Calculated properties

Ge•(Si₂Ge) dangling bond near the relaxed Si0.25Ge0.75(001)/SiO2 boundary, 1.4 Å into the Si0.25Ge0.75 from interface 1, total charge 0, reaction: Ge• + NH3 → Ge-NH2 + H | HSE06 (remark: one path at one site in one model; the bonds that change differ from those named; the released atom ends up bonded, not free; an end point may not be fully relaxed; not checked against measurements) | ETS relative to neutral DB + NH3(g) 1.97 eV
Si DB backed by three O atoms near the Si0.5Ge0.5(001)/SiO2 interface, Si0.5Ge0.5 strained to Si, 3.6 Å into the amorphous SiO2 from interface 2, total charge 0, reaction: Si• + NH3 → Si-NH2 + H | HSE06 (remark: one path at one site in one model; the bonds that change differ from those named; an end point may not be fully relaxed; more than one step, with one saddle converged; not checked against measurements) | ETS relative to neutral DB + NH3(g) 0.17 eV
Si DB backed by three O atoms near the Si0.75Ge0.25(001)/SiO2 interface, Si0.75Ge0.25 strained to Si, 3.6 Å into the amorphous SiO2 from interface 2, total charge 0, reaction: Si• + NH3 → Si-NH2 + H | r²SCAN (remark: one path at one site in one model; the bonds that change differ from those named; an end point may not be fully relaxed; not checked against measurements) | ETS relative to neutral DB + NH3(g) -0.12 eV